First-principles data

cubic Rb2PbCl6(110)/cubic GaAs(110) stack by r2SCAN+rVV10 -> W_sep 0.860 J/m², shortest nearest-neighbor distance across the interface 2.24 Å, interfacial dipole shift 0.818 eV
α-Al(100)/cubic VN(100) stack, coincidence cell 2 by r2SCAN+rVV10 -> W_sep 1.40 J/m², shortest nearest-neighbor distance across the interface 2.01 Å, V_CPD 0.775 eV